Calculated properties

As measured, unstrained BaTe (Fm-3m) has a density of 5.13 g/cm³ (298 K). According to PBEsol, B1 BaTe (+0.75% [001] uniaxial strain) has a density of 5.226 g/cm³, a mean distance to the nearest neighbour of 3.469 Å, a shortest distance from Ba to its first shell of neighbours of 3.469 Å, a longest distance from Ba to its first shell of neighbours of 3.498 Å and a mean transverse strain of -0.076 %.